Calculated properties

LDA predicts that KScNb$_2$O$_6$ (space group I$\bar{4}$2m) (remark: doubtful: it includes the strain energy of another functional's geometry) has an energy of formation of -2.86 eV/atom.
GGA-PBEsol gives TiRhAgSn (space group F$\bar{4}$3m) an energy of formation of -0.36 eV/atom.